Simulation summary

| Compound | Space group | System | Theory | Surface energy per unit area [J/m^2] |
|---|---|---|---|---|
| HgTl4S2 | P-1 | (100) surface, 7.8 Å film | DFT (PBEsol) | 0.22 |